Calculated properties

Formula & Symmetry & Method & Remark & Highest-frequency Γ mode without LO–TO splitting [cm^-1] \\
\hline
Rh5Ta4 & I4/mmm, tetragonal & PBEsol & without LO-TO splitting & 222 \\